Calculated properties

According to r²SCAN, orthorhombic CuGaTaZn (space group Pmmm) has an absorption of a small sphere in water (400 to 700 nm) of 12 μm²/μm³ and an absorption of a small sphere in water (700 to 1350 nm) of 7.8 μm²/μm³.

At the r²SCAN level, tetragonal Ni2SrZn2 (space group I4/mmm) shows an absorption of a small sphere in water (400 to 700 nm) of 17 μm²/μm³ and an absorption of a small sphere in water (700 to 1350 nm) of 4.9 μm²/μm³.

At the r²SCAN level, Ca3Ru2Ga9 (space group Immm) shows an absorption of a small sphere in water (400 to 700 nm) of 14 μm²/μm³ and an absorption of a small sphere in water (700 to 1350 nm) of 6.1 μm²/μm³.

According to r²SCAN, tetragonal NbNiRhZn (space group I-4m2) has an absorption of a small sphere in water (400 to 700 nm) of 9.4 μm²/μm³ and an absorption of a small sphere in water (700 to 1350 nm) of 3.5 μm²/μm³.